Calculated properties

interstitial hydrogen in amorphous indium tungsten zinc oxide (In:W:Zn = 3:1:2), mean over samples, Fermi level at the conduction band minimum, against ½H2 / HISS (remark: a learned potential made the glass; not checked against measurements; single trapped electrons weren't searched, and may be lower in hybrids) / formation energy E^f[X^q] of the lowest-energy site, q = +1: -0.39 eV / most-stable-site formation energy (charge -1, only hydridic H counted at -1): -0.40 eV
Sb atom inserted into amorphous SiBCN containing 8% H, charge +1, Fermi level at mid-gap, mean over cells' lowest sites / HSE06 on r²SCAN geometries (remark: not checked against measurements; the glass is a bond-switching model; the guest binds to a flaw of the glass in some cells; the glass settled further in some cells; charge or spin leaves the guest in some cells; an electronic state is unsure) / formation energy with μ_Sb set to the energy of an isolated Sb atom: -0.72 eV
H$_{2}$ adsorbed on Al-terminated D023-ZrAl$_{3}$(110) / rev-vdW-DF2 (remark: this method missed its lab check on binding energies) / harmonic-oscillator adsorption free energy at 10 Pa, 200 °C: 0.63 eV / harmonic-oscillator adsorption free energy at 10 Pa, 300 °C: 0.76 eV / harmonic-oscillator adsorption free energy at 10 Pa, 400 °C: 0.89 eV
α-beryllium monoxide, substitutional F on the O site, net spin 0 μB at charge -1 and 1 μB at charge -2 / DD-r²SCAN (remark: one charge is never the lowest (negative U); such values missed their lab check) / emission bandwidth at 0 K for hole capture by a center of charge -2: 0.87 eV
elemental silicon, Te substitutional adjacent to a Te substitutional, charge +1, spin 1/2, about C3v symmetry / r²SCAN on HSE06 geometries (remark: probably depends on the cell's size) / integrated spin density summed over all Si sites: 0.96 electrons / integrated spin density summed over all Te sites: 0.04 electrons
amorphous InGaZnO$_{4}$ slab bearing 6.9 OH per square nanometer of surface, band of the Zn-O stretch of O bonded to Al and two Zn (2 modes per cell) at the reacting site after the step O-H* + O-AlCl2* → (O)2AlCl* + HCl (earlier: AlCl3 monomer binds at O-H and loses Cl as HCl), 1.2 nm² cell / DFT (PBEsol) (remark: not checked against measurements; one small patch, and a learned potential made the glass; other bonds also changed, which the equation doesn't show; the product may have lower forms) / surface-normal component of the infrared intensity per cell: 21 km/mol
AlI2 adsorbed on Al/Cu-terminated η2-CuAl(001) (axes b < c < a) / RPBE//rev-vdW-DF2 (remark: the same calculation in rev-vdW-DF2 missed its lab check; some starts fell apart, so it may be short-lived) / formation energy relative to Al(s), HI(g) and H$_{2}$(g): -2.59 eV
gaseous Al(CH3C(O)O)Cl2 / ωB97X-D3(BJ) / magnitude of the dipole moment: 4.72 D
one B atom on free-standing monolayer h-BN with a four-atom hole (one B and its three neighbours) / rev-vdW-DF2 on r²SCAN+rVV10 geometries (remark: barely checked against measurements) / E$_{ads}$ at the preferred site (vs. isolated atom, > 0 if bound): 3.72 eV / ΔE$_{trap}$ at the deepest site (relative to a pristine-sheet adatom, negative if trapped): -3.06 eV
(111)-stacked superlattice of perovskite-structured BaTiO$_{3}$ and BaSnO$_{3}$, 2 and 2 cation planes in turn, stress-free, space group R-3m, pseudocubic axes a ≤ b ≤ c / DFT (PBEsol) (remark: not checked against measurements) / a: 4.046 Å / b: 4.046 Å / lattice constant c: 4.046 Å / V per formula unit: 66.22 Å^3 / average cation–anion–cation bond angle between linked octahedra: 179.9 deg
the reaction Al(CH3)(Cp)* → Al(Cp)* + CH3* on Al/Rh-terminated RhAl(110) / harmonic transition-state theory on r²SCAN+rVV10//rev-vdW-DF2 (remark: the same calculation in rev-vdW-DF2 missed its lab check on barriers; an adsorbate's ring lies on the surface, and has nearly left its metal) / lg(k$_{fwd}$/s⁻¹) at 200 °C: -0.6 / lg(k$_{fwd}$/s⁻¹) at 300 °C: 2.0 / lg(k$_{fwd}$/s⁻¹) at 400 °C: 3.8
ligand redistribution Ti(CH$_{3}$)$_{2}$I$_{2}$(g) + Al(CH$_{3}$)$_{3}$(g) → Ti(CH$_{3}$)$_{3}$I(g) + Al(CH$_{3}$)$_{2}$I(g) / ωB97X-D3(BJ) / ΔS$_{r}$(T = 298 K, P = 1 bar): 16.6 J/(mol K) / zero-point energy correction to the reaction enthalpy: -2.8 kJ mol⁻¹